Computed values

Crystal & Space group & Functional & Formation energy per atom [eV atom⁻¹] \\
\hline
Sr2Ta2O7 & P21/c & DFT-r2SCAN & -3.33 \\
V$_2$PdN & P6$_3$/mmc & DFT-r2SCAN & -0.81 \\